Computed values

At the PET-OMAD-S+D3(BJ) (machine-learned potential) level, NaSH (R3m, no. 160) shows an energy relative to the Pbcm phase of -6.32 meV per atom.
At the r2SCAN level, alpha-WO3 (P4/ncc, no. 130) (remark: doubtful: it includes the strain energy of another functional's geometry) shows an energy relative to the Pbcm phase of 3.58 meV per atom.